Simulation summary

Compound & Symmetry & Case & Theory & Remark & Result \\
\hline
silanol-terminated SiO$_2$(101) in the α-cristobalite structure, α$_{OH}$ = 4.9 OH/nm² (single silanols only) & - & reaction O-GeH3* + O3 → O-GeH2(OOOH)* (oxidant's insertion; following O-H* + Ge2H6 → O-GeH3* + GeH4; the grafted Ge is bonded to one O of the surface; GeH3 = germyl), 1.63 nm² supercell & r2SCAN+rVV10 & - & d(Ge–O) at the TS (bond formed) 3.55 Å; d(H–O) at the TS (bond formed) 1.55 Å; d(Ge–H) at the TS (bond cleaved) 1.61 Å; lower bound on the imaginary vibrational wavenumber of the transition state 269 cm⁻¹ \\
bare AlN(10-10) & - & W atom (in C6O5W; bonded to 6 C, and to Al of the surface) of reacted W(CO)6 (split into C6O5W (on Al and N) and O (on Al)), coverage 1.08 per nm² & r2SCAN ΔSCF on r2SCAN+rVV10 geometries & its lab check passed, but had no case like this; its calibration, in a metal, may not carry over; other products may be lower; less sure for a transition metal in a compound & binding energy E$_b$ of the tungsten 4f7/2 level with respect to the vacuum level of the surface without adsorbates (calibrated to one measured line) 36.67 eV \\
β-Si3N4(0001) with 6.0 OH and 6.0 NH per nm² & - & etch step (*N)2(*NH)SiF + HF(g) + NH3(g) → (*N)2SiF2···*NH2 + NH3(g) (HF adding across the Si-N back bond (to *NH), with NH3 as the proton's relay), 1.50 nm² cell & rev-vdW-DF2//r2SCAN+rVV10 & r2SCAN+rVV10 missed its lab check on barriers; a lower path may exist; the surface is metastable, as it has a lower form & E$_a$ from the adsorbed state 1.66 eV; apparent activation barrier relative to the separated reactants 0.23 eV; backward barrier from the adsorbed product state 0.81 eV; maximum energy climb along the path through desorption, from any state to a later one 1.72 eV \\
clean (001) face of TiSi$_2$ in the C54 structure & - & Si atom (bonded to H and 3 N) of intact adsorbed SiH(NMe2)3, at a coverage of 0.64/nm² & PBEsol ΔSCF on r2SCAN+rVV10 geometries & not checked against measurements; the thin slab distorts; the surface is metastable, as it has a lower form; the hole is probably overscreened in this small cell & core-level Si 2p3/2 binding-energy shift (relative to Si bonded to H and 3 N in gaseous SiH(NMe2)3, after adding the adsorbate-free surface's work function) -0.42 eV \\
a shorted capacitor of polar (Pca21) HfO2 (111) between Ru(0001) electrodes & - & 6 cation planes thick, hcp Ru strained to fit the film, abrupt single-domain model, polarization counted from cubic fluorite, with 1/2 O added for each outermost cation at its top interface, at the top electrode & TASK on r2SCAN+rVV10 geometries & the same calculation in r2SCAN+rVV10 missed its lab check; includes any change in the interface's bonding & n-type SBH difference between polarization states (away from minus toward the electrode) -0.10 eV \\
(111)-oriented silicon with hydrogen surface termination outside the reaction site & - & band of the Si-Si stretch of SiH bonded to two Cl and Si (mixed with the motion of the slab's own bonds; symmetric Si-Cl stretch of Cl bonded to Si; one mode per cell) at the reacting site after the step SiHCl3(g) → SiHCl2* + Cl* (at two neighbouring top atoms (bare Si and bare Si)), 1.2 nm² surface cell & r2SCAN+rVV10 & the product may have lower forms; less sure, as it couples to atoms that were held & proportion of the band due to the named motion 39 % \\
interstitial O near the interface of SiO$_2$ on the polar faces of 4H-SiC & - & interface 1, SiO$_2$ against the Si face ((0001)) of 4H-SiC, 7.2 Å into the 4H-SiC, bonded to 1 C and 2 Si when charged +2, to 4 Si when charged -2 & TASK & one site in one model; shallow levels aren't counted & stable charge state at the VBM of 4H-SiC 0.00 e; stable charge q for a Fermi energy at the 4H-SiC conduction-band edge -2 e \\
m-hafnium oxide & - & complex formed by tungsten substituting for hafnium and silicon substituting for hafnium, lowest-energy structure taken separately for each charge & r²SCAN & the supercell may bias an open shell's anisotropy; not checked against measurements & lowest principal value of the defect elastic dipole, q = +1, Fermi energy at the valence-band maximum (expansion positive) -20.9 eV; middle principal elastic dipole moment at charge +1, Fermi level at VBM (sign convention: positive expands the crystal) -2.8 eV; largest principal value of the elastic dipole tensor in charge state +1 with the Fermi level at the VBM (positive for lattice expansion) -1.3 eV \\
acetylacetone (enol) adsorbed on hydroxylated tetragonal SrTiO3(001), SrO-ended, with 3.3 OH that bridge two Sr and 3.3 lattice OH per nm² & - & coverage 0.83 per nm², reacted: split into C5H7O2 (on Sr) and H (on O), 1 O-H bond opened & rev-vdW-DF2//r2SCAN+rVV10 & not checked against measurements; the real surface's reconstruction is left out; the surface is metastable, as it has a lower form; other products may be lower & E$_{ads}$ for reactive adsorption from the gas phase (negative if exothermic) -1.71 eV \\
amorphous gallium zinc oxide with an atomic Ga:Zn ratio of 1:5 & - & O atom (bonded to 4 Zn; 3.43 Å from the defect) at interstitial H (charge +1; as a hydroxyl; nearest metals Zn at 2.4 Å, Zn at 2.4 Å, Zn at 2.5 Å, Zn at 2.5 Å and Zn at 2.7 Å) & HSE06 on r2SCAN geometries & such values missed their lab check; a learned potential made the glass & NQCC C_Q for ¹⁷O -2.77 MHz \\
Al$_3$Ir & P6$_3$/mmc & freestanding 1.49-nm-thick (11$\bar{2}$0)-oriented thin film, decomposed using atomic-sphere projections, conduction along [1$\bar{1}$00] at 300 K, film of 7 atomic planes & r²SCAN & - & G$_{layer}$/G$_{total}$ (ballistic, layer 1 from the top, Al/Ir) 22.4 %; G$_{layer}$/G$_{total}$ (ballistic, layer 2 from the top, Al/Ir) 12.8 %; G$_{layer}$/G$_{total}$ (ballistic, layer 3 from the top, Al/Ir) 10.6 %; G$_{layer}$/G$_{total}$ (ballistic, layer 4 from the top, Al/Ir) 8.5 % \\
diamond-cubic Ge & Fd-3m & Ta on Ge's site, charge -1, 2 unpaired electrons & HSE06 (partly with r2SCAN force constants) + T-matrix & not checked against measurements; leaves out scattering by the defect's spin or reorientation; from a small supercell, whose images affect the defect strongly & lowest frequency of resonant phonon scattering, identified from phase shifts, sharp or broad 1.8 THz \\